Within r²SCAN+rVV10, the band of the rock of CH3 bonded to N (mixed with the umbrella of CH3 bonded to Si; the highest in wavenumber of 3 such; one mode per cell) at the reacting site after the step SiMe3* → SiMe2* + Me* (earlier: SiMe3(NMe2) dissociates at its bond to NMe2) on clean Al(111) surface (1.1 nm² surface cell) (remark: such values missed their lab check in r2SCAN+rVV10; the product may have lower forms) is found to have a harmonic wavenumber of 1226 cm-1.